First-principles data

Mo(110) with one threefold-site O atom per two top-layer Mo atoms (2×1 periodicity), intact adsorbed NMe3, surface coverage 0.89 nm⁻² by r²SCAN on r²SCAN+rVV10 geometries → adsorbate-modified work function 4.15 eV
Ru(0001)-p(2×2)-O (θ = 1/4, hcp sites), reacted SiH2Cl2 (split into ClHSi (on O and Ru), H (on Ru) and Cl (on Ru)), surface coverage 0.99 nm⁻² by r²SCAN on r²SCAN+rVV10 geometries (remark: other products may be lower) → adsorbate-modified work function 5.15 eV
bare Ir(111) surface, reacted SiMe3Cl (split into C3H9Si (on Ir) and Cl (on Ir)), surface coverage 0.98 nm⁻² by r²SCAN on r²SCAN+rVV10 geometries (remark: other products may be lower) → adsorbate-modified work function 4.99 eV
clean (110)-oriented RuAl surface, intact adsorbed CF, surface coverage 1.00 nm⁻² by r²SCAN on r²SCAN+rVV10 geometries (remark: at best metastable, as a reacted form is lower) → adsorbate-modified work function 4.89 eV
bare Rh(111) surface, reacted SiH4 (split into SiH (on Rh) and 3 × H (on Rh)), surface coverage 1.01 nm⁻² by r²SCAN on r²SCAN+rVV10 geometries (remark: other products may be lower) → adsorbate-modified work function 4.98 eV
clean (110)-oriented NiAl surface, intact adsorbed ZnMe2, surface coverage 1.08 nm⁻² by r²SCAN on r²SCAN+rVV10 geometries (remark: at best metastable, as a reacted form is lower) → adsorbate-modified work function 4.68 eV
NiSi(010) (clean surface, Pnma indexing, b = shortest axis), reacted BCl3 (split into BCl2 (on Ni and Si) and Cl (on Si)), surface coverage 0.89 nm⁻² by r²SCAN on r²SCAN+rVV10 geometries (remark: the thin slab distorts; the surface is metastable, as it has a lower form; other products may be lower) → adsorbate-modified work function 5.35 eV
bare TiN(100), intact adsorbed aniline, coverage 0.86 per nm² by r²SCAN on r²SCAN+rVV10 geometries → adsorbate-modified work function 2.27 eV
bare Cu(111) surface, intact adsorbed ZnCl2, surface coverage 1.14 nm⁻² by r²SCAN on r²SCAN+rVV10 geometries (remark: at best metastable, as a reacted form is lower) → adsorbate-modified work function 5.14 eV